Calculated properties

A (100) film of Ir1 Zn8 (~8 Å slab cut parallel to the {110} planes of the cubic parent structure) was studied in DFT-r2SCAN, where its DOS near EF (about ±0.2 eV) equals 0.291 states/eV per atom.
Al6 Sc2 Y1 [P6/mmm] was studied in HSE12s, where its DOS near EF (about ±0.2 eV) equals 0.323 states/eV per atom.